Simulation summary

Calculations on a C atom (in C5H7O2, which has no bond to the surface; bonded to O and 2 C; one of 2 alike) of reacted acetylacetone (enol) (split into C5H7O2 (with no bond to the surface) and H (on N)) on Si3N4(0001) (β phase, NH2: 6.0 nm⁻², NH: 6.0 nm⁻²) (at a coverage of 0.67/nm²) with PBEsol ΔSCF on r2SCAN+rVV10 geometries (remark: not checked against measurements; other products may be lower) yield a C 1s core-level shift relative to C bonded to O and 2 C in gas-phase Hacac (heavy-atom neighbors at 1.31, 1.38 and 1.49 Å) of -2.41 eV.
Calculations on a Zn atom (neighbours O at 1.94, 1.95, 1.98 and 2.04 Å; nearest metal Zn at 2.76 Å; 2.41 Å from the defect) at interstitial H (charge 0; as H on metal; nearest metals Zn at 1.8 Å, Zn at 2.3 Å, Zn at 2.4 Å, Ga at 2.7 Å and Ga at 2.8 Å) in Ga-Zn-O in the amorphous phase (Ga:Zn at. ratio 1:2) with HSE06 on r2SCAN geometries (remark: a learned potential made the glass; the structure isn't a minimum in HSE06; this form is never the stable one in HSE06) yield a Ns↑ − Ns↓ in the atom's PAW sphere of -0.002 electrons, a np↑ − np↓ within the atomic PAW sphere of -0.002 electrons and a spin-up minus spin-down d occupation in the atom's PAW sphere of 0.006 electrons.